r²SCAN+U run on SrCa₇Mn₅Ti₃O₂₂ in P1 finished: energy separation between the spin-up and spin-down valence band maxima = 0.26 eV, opposite-spin conduction band edge above the CBM = 1.06 eV
r²SCAN+rVV10 run on C₁₆H₁₃NO₃S in P1̄ finished: nitrogen electric field gradient (Vzz) = -9.65 ×10²¹ V/m², nitrogen electric field gradient (EFG) asymmetry parameter = 0.23, size of the N NMR quadrupolar coupling CQ = 4.77 MHz, highest pure quadrupole resonance frequency of nitrogen = 3.86 MHz, sulfur electric field gradient (Vzz) = 8.24 ×10²¹ V/m², sulfur electric field gradient (EFG) asymmetry parameter = 0.04
DFT-r2SCAN run on Pt₂FeAl in P4/mmm finished: magnetic moment per atom = 0.00 μ_B/atom
DFT-r2SCAN run on Y₂PtSi₃ in Fmmm finished: DOS at the Fermi level = 0.42 per eV per atom
DFT-r2SCAN run on Mg₇In₃ in C2/m finished: bulk modulus K = 45 GPa
DFT-r2SCAN run on ordered Ba₂.₅Ca₀.₅Mg₂ in P4/mmm finished: real part of the dielectric function at 633 nm = -2.1, absorptive part ε2 of the complex permittivity for 633 nm light = 11
r²SCAN+rVV10 run on C₁₈H₂₈CoF₆O₆ in P1̄ finished: Bader volume averaged over Co sites = 8.8 Å³, Bader volume averaged over H sites = 6.4 Å³, Bader volume averaged over C sites = 8.0 Å³, Bader volume averaged over O sites = 14.8 Å³, Bader volume averaged over F sites = 15.3 Å³
DFT-r2SCAN run on ScPdPtSn in F4̄3m finished: plasma energy ħω_p = 5.05 eV, √⟨v_F²⟩ = 6.46 ×10⁵ m/s, ρ0λ product = 12.9 ×10⁻¹⁶ Ω m²
DFT-r2SCAN run on Hf₃NiAl₂N in Fd3̄m finished: Hf 5d contribution to N(EF) in states per eV per Hf atom = 0.39, Ni 3d contribution to N(EF) in states per eV per Ni atom = 0.15, Al 3p contribution to N(EF) in states per eV per Al atom = 0.075, N 2p contribution to N(EF) in states per eV per N atom = 0.031
DFT-r2SCAN run on ScNi₂Ge₂ in P4/nmm finished: reflectance at a wavelength of 450 nm = 49 %, reflectance at a wavelength of 550 nm = 46 %, reflectance at a wavelength of 633 nm = 49 %, reflectance at a wavelength of 650 nm = 49 %
DFT-r2SCAN run on Ca₂NbPt₃Si₄ in P4̄m2 finished: bulk modulus K = 132 GPa
DFT-r2SCAN run on Pd₅Cu₂Ag₂ in P1̄ finished: Pd 4d contribution to N(EF) in states per eV per Pd atom = 0.82, Cu 3d contribution to N(EF) in states per eV per Cu atom = 0.20, Ag 4d contribution to N(EF) in states per eV per Ag atom = 0.072
DFT-r2SCAN run on Ti₂VC₃ in Immm finished: DOS at the Fermi level = 0.34 per eV per atom
r²SCAN+rVV10 run on BaSrBiF₂ in I4mm finished: plasma energy ħω_p = 4.07 eV, √⟨v_F²⟩ = 10.1 ×10⁵ m/s, ρ0λ product = 29.7 ×10⁻¹⁶ Ω m², ωp,min = 0.14 eV, max. plasma freq. = 4.99 eV, figure of merit ρλ along the optimal transport axis = 19.8 ×10⁻¹⁶ Ω m²
r²SCAN shifted to the HSE06 gap run on FrZn₄P₃ in P4/mmm finished: refractive index in the long-wavelength limit = 2.96, ε_inf = 8.79, index of refraction at 589 nm = 3.31, optical anisotropy Δn in the long-wavelength limit = 0.133, birefringence Δn at 589 nm = 0.118, direct optical absorption onset E_onset at 1 μm⁻¹ = 2.14 eV
r²SCAN+rVV10 run on C₁₆H₁₀CdN₄O₄S₂ in P1̄ finished: cadmium electric field gradient (Vzz) = 9.22 ×10²¹ V/m², cadmium electric field gradient (EFG) asymmetry parameter = 0.22